First-principles data

* 4H-SiC, Mo_i, in its lowest form at each charge: HSE (remark: not checked against measurements) algebraically smallest eigenvalue of P_ij, the elastic dipole tensor, in the 0 charge state (positive if the crystal expands) 7.4 eV, intermediate eigenvalue of the elastic dipole tensor in charge state 0 (positive for lattice expansion) 26.6 eV, largest eigenvalue of the defect force-dipole tensor at charge 0 (positive when the defect expands the lattice) 26.6 eV
* amorphous HfO2 with 10.0 HBr nm⁻² adsorbed on the clean surface, 1.20 nm² cell: r2SCAN+rVV10 (remark: a rebuilt layer, which a real surface needn't reach; one patch of a glass that a learned potential made) mean Bader charge of lifted surface Hf bonded to 6 Br from the added atoms, before modification 2.67 e, post-modification mean Bader charge, lifted surface Hf bonded to 6 added Br 2.31 e